compound & symmetry & method & remark & result \\
\hline
Cu$_{8}$Ga$_{7}$O$_{16}$Os & P1 & r²SCANh & the magnetic order is undecided & largest atomic moment 0.20 μB; magnetisation 0.03 T; lead of parallel spins over the best other order 0.0 meV per magnetic atom \\
CuNaS$_{3}$Ti & Pnma & r²SCANh & - & volume 18.3 Å³/atom \\